Calculated properties

According to PBEsol, the (100) surface of FeVSi2 [P21] (9.1 Å film) (remark: doubtful) has a mean distance to the nearest neighbour of 2.312 Å, a distance between the film's outermost nuclei of 7.671 Å and a shortest distance between two atoms of 2.200 Å.